Calculated properties

interstitial H in amorphous In-Ga-Zn oxide (In:Ga:Zn = 2:3:1), mean over samples, Fermi level at the conduction band minimum, against ½H2
functional: HISS
remark: a learned potential made the glass; the activation energy is too high, to judge by measurements
sum of the lowest formation energy and the long-range migration barrier, charge +1: 0.76 eV

HfO2 in the tetragonal P42/nmc phase with 75% zirconium substitution on the cation sublattice, zero pressure, one Zr24Hf8O64 SQS
functional: DFT-HSE06
theoretical bandgap (counting any defect levels): 5.85 eV